Q: What does DFT-PBEsol give for ordered Sn0.25Ge0.5Si0.25O2 (space group Immm) (+1.5% axial strain in the [001] direction)?
A: The orientationally averaged effective hole mass (harmonic average) is 1.363 m₀, the E_strained − E_unstrained is 2.298 meV atom⁻¹ and the applied uniaxial stress (σ > 0 for tension) is 5.434 GPa.

Q: What does DFT-r2SCAN give for NaBiHf2O6 (space group P4mm) (remark: doubtful)?
A: The orientationally averaged effective hole mass (harmonic average) is 1.803 m₀.

Q: What does DFT-PBEsol give for Na3TlF6 (space group Fm-3m) (remark: doubtful)?
A: The orientationally averaged effective hole mass (harmonic average) is 7.899 m₀.

Task: estimate the DFT-PBEsol result for BaPbZr2O6 (space group Amm2) (remark: doubtful).
Answer: orientationally averaged effective hole mass (harmonic average) 1.632 m₀

Q: What does DFT-r2SCAN give for yttrium orthoaluminate (space group Imma) (remark: doubtful)?
A: The orientationally averaged effective hole mass (harmonic average) is 1.021 m₀.

Q: What does DFT-PBEsol give for Ba2ScTaO6 (space group Pmm2) (-3% biaxial strain in the (010) plane, other dimensions held) (remark: doubtful)?
A: The orientationally averaged effective hole mass (harmonic average) is 1.597 m₀.

Q: What does DFT-PBEsol give for cadmium zirconate (space group R3c) (-3% axial strain in the [1-100] direction)?
A: The orientationally averaged effective hole mass (harmonic average) is 2.227 m₀, the E_strained − E_unstrained is 7.046 meV atom⁻¹ and the applied uniaxial stress (σ > 0 for tension) is -5.718 GPa.

Q: What does LAK give for ordered In0.5Al0.5N (space group Cm)?
A: The orientationally averaged effective hole mass (harmonic average) is 1.476 m₀.

Task: estimate the rev-vdW-DF2 result for ordered GeS0.5Se0.5 (space group Pmn21) ((010)-plane biaxial strain: +3%, cell clamped out of plane) (remark: doubtful).
Answer: orientationally averaged effective hole mass (harmonic average) 1.584 m₀

Task: estimate the DFT-PBE result for Ga2AlPAs2 (space group Imm2) ((001)-plane biaxial strain: +1%, cell clamped out of plane).
Answer: orientationally averaged effective hole mass (harmonic average) 0.165 m₀, E_strained − E_unstrained 2.001 meV atom⁻¹ and direction-averaged in-plane stress σip (positive for tension) 1.502 GPa

Task: estimate the DFT (LDA) result for TaIrO4 (space group P21/c) (remark: doubtful: the gap is so narrow that the bands may be inverted).
Answer: orientationally averaged effective hole mass (harmonic average) 0.989 m₀

Task: estimate the rev-vdW-DF2 result for GeY2Sb2Te7 (space group P3m1) (in the GeBi2Sb2Te7 lattice).
Answer: orientationally averaged effective hole mass (harmonic average) 0.404 m₀